Simulation summary

Calculations on cubic Ag₂AlTi (Fm3̄m) with HSE yield a mean density of states in a window of roughly ±0.2 eV centred on E_F of 0.410 states/eV per atom and a ⟨v_F⟩ of 5.385 10⁵ m/s. With rVV10, we obtain for trigonal MoNbS₃Se (P3m1) an atomic volume of 20.0 A^3/atom. Calculations on tetragonal Fe₃Si (I4/mmm) with HSE12s (remark: doubtful: it relaxed to a cell whose proportions differ from the given one's by over 8%) yield a calculated VBM–CBM gap of 0.00 eV. When Fe3Si (Fm-3m) is measured, the band gap is 0 eV (metallic, no gap). With GW (G₀W₀@r2SCAN), we obtain for monoclinic Ge₂SSe₃ (Cm) (ε_biax = -2.4% in the (001) plane) a calculated lowest direct band-gap energy E_dir of 2.700 eV. With GGA-PBEsol, we obtain for tetragonal Cd₂HgMgSe₄ (I4̄2m) an effective mass of electrons of 0.07 m0. Calculations on SrAgGe3 (I4mm) with GGA-PBEsol yield an atomic volume of 21.4 A^3/atom. Calculations on cubic BiHf₃ (Pm3̄n) with r²SCAN yield a calculated VBM–CBM gap of 0.00 eV. Calculations on trigonal BaLaSi₂Zn₂ (P3̄m1) with rMS-RPBEl yield an atomic volume of 24.8 A^3/atom. With GGA-PBEsol, we obtain for orthorhombic AlAs₄In₄P (Imm2) a formation enthalpy of -0.24 eV/atom. With r²SCAN, we obtain for monoclinic AgO₂Sr (C2/m) (+1.2% [001] uniaxial strain) a longest Ag bond length in the first coordination shell of 2.093 angstrom and a mean transverse strain ε_trans of -0.326 %. With OFR2, we obtain for Ti2InN (R3m) a formation enthalpy of -1.21 eV/atom. With GGA-PBEsol, we obtain for tetragonal AgCo₂Si₂ (P4/mbm) a formation enthalpy of -0.41 eV/atom.